With RPBE + transition-state theory with r²SCAN vibrations, we obtain for Al3Ti [I4/mmm] (0.2 at.% excess Ti, D022 structure) (remark: the same calculation in r2SCAN missed its lab check on diffusion in compounds; a lower path may exist) an E_a of Al net-transport diffusivity (not tracer) at 300 °C, ∥ c of 2.95 eV, a lg D of Al parallel to c at 100 °C, mass-transport diffusivity rather than tracer diffusivity, D in cm² s⁻¹ of -40.9, a lg D of Al parallel to c at 300 °C, mass-transport diffusivity rather than tracer diffusivity, D in cm² s⁻¹ of -27.0 and a lg D of Al parallel to c at 400 °C, mass-transport diffusivity rather than tracer diffusivity, D in cm² s⁻¹ of -23.2.

Calculations on an ordered monolayer of the sulfonic acid C18H38O3S (R-SO3H → RSO3* + ½ H2, R = octadecyl) on pristine Ru(0001) (2-molecule cell, 4.54 molecules/nm²) with BEEF-vdW on rev-vdW-DF2 geometries (remark: this kind of calculation missed its lab check; such changes were mostly too negative) yield a work function shift relative to the uncoated surface of -2.78 eV.

With rev-vdW-DF2, we obtain for adsorbed CH₂NH on the Al-terminated γ-TiAl(110) surface a vibrational zero-point energy change accompanying adsorption of 0.04 eV, a Bader charge on the adsorbate (net) of -1.53 e, a ΔΦ_ads at an area of 1.37 nm² per adsorbate of -0.37 eV and a wavenumber of the stiffest harmonic adsorbate mode of 3377 cm⁻¹.

Calculations on Mo(NtBu)2(NMe2)2 adsorbed on amorphous Si3N4 with 4.3 NH2 and 4.3 NH per nm² (molecular adsorption, coverage 0.43 nm⁻²) with ωB97M-V//r²SCAN+rVV10 (remark: not checked against measurements; partly dissociated, with a bond stretched by over 18%; one small patch, and a learned potential made the glass; the surface is metastable, as it has a lower form; a bond of the surface opens) yield an energy of adsorption, negative when adsorption is favorable of -1.39 eV.

Calculations on a Zn atom (bonded to 4 O at 1.95 to 2.07 Å) in InGaZnO₄ in a low-density amorphous state at 4.75 g/cm³ (quenched structure 3, no defects) with r²SCAN with semicore states (remark: such values missed their lab check; a learned potential made the glass) yield a ⁶⁷Zn C_Q of 19.3 MHz.

With r²SCAN+rVV10, we obtain for a (111)-cut slab of r-phase (R3) HfO₂ with 3 cationic layers and vacuum on both sides (indexed with a = 5.1 Å, b = 5.1 Å, c = 5.1 Å, no adsorbates, positive and negative faces defined by the polarization of the unrelaxed slab) (remark: not checked against measurements; the film left that phase as it relaxed, and what it became depends on the search) a distance between cation planes 1 and 2, counting from the positively polarised side of 2.892 Å and a distance between cation planes 2 and 3, counting from the positively polarised side of 2.892 Å.

Calculations on the gas-phase ion-pair formation e⁻ + SFCl → SF⁺ + Cl⁻ + e⁻ with r²SCAN-D4//ωB97X-D3(BJ) (remark: not checked against measurements) yield a 0 K thermochemical threshold energy of 9.31 eV.

With rev-vdW-DF2, we obtain for the band of the up-and-down vibration of H bonded to three Mo (mixed with the in-plane vibration of H bonded to three Mo; one mode per cell) at the reacting site before the step Cl* + H* → HCl (earlier: HCl dissociates at a bond to H) on bare Mo(110) (1.1 nm² cell) (remark: not checked against measurements) a per-cell infrared absorption intensity for light polarized normal to the surface of 0.2 km/mol.

Calculations on Si–O bond scission in aqueous Si(OSiH₃)₂(OH)-OSiH₃, a molecular model of SiO₂, by H2O with the aid of H₃PO₄ (with 3 extra explicit water molecules and 1 M etchant, via an associative route) with B3LYP-D4/C-PCM (remark: this method missed its lab check) yield a Gibbs free energy rise ΔG (25 °C, between the two barrier-defining points of ωB97M-V) of 77.4 kJ mol⁻¹.

With rev-vdW-DF2 with HSE06 band edges, we obtain for the point defect La_Mg in rock-salt magnesium monoxide (Δμ_i = 0 for all elements, relative to the elemental phases) (remark: not checked against measurements) a midgap formation energy of 2.26 eV and an energetically most favorable charge state, Fermi level halfway between VBM and CBM of 1 e.

Calculations on the reaction Ga* + 3 F* + 2 Hdmae(g) → Ga vacancy + GaF(dmae)2(g) + 2 HF(g) (dmae = 2-dimethylaminoethoxide) at a top Ga atom (originally bonded to 3 F and 2 O) on fluorinated β-Ga2O3(010), with 11.6 F per nm² (1.37 nm² cell) with r²SCAN+rVV10 (remark: this method missed its lab check on which materials etch; the surface is metastable, as it has a lower form) yield an energy of the overall reaction per atom removed of 3.52 eV.

Calculations on a surface Ti atom (bonded to 8 Si, and to Cl of the adsorbate; 0.1 Å above the adsorbate-free surface's top heavy atom) beside reacted MoO2Cl2 (split into ClMoO2 (on Si and Ti) and Cl (on Ti)) on clean C54-TiSi₂(001) (surface coverage 0.64 nm⁻²) with r²SCAN ΔSCF on r²SCAN+rVV10 geometries (remark: its lab check passed, but had no case like this; the thin slab distorts; the surface is metastable, as it has a lower form; its calibration, in a metal, may not carry over; other products may be lower) yield a Ti 2p3/2 BE (vs. E_F, one-point calibration to experiment) of 454.30 eV.